First-principles data

## rhombohedral RbKSn₂O₃ (rubidium potassium tin oxide) [R3̄m]
PBEsol results
remark: doubtful: the cell and its end members may not have kept one structure
energy of mixing from K2Sn2O3 and Rb2Sn2O3 in the R-3m structure: 3.662 meV/atom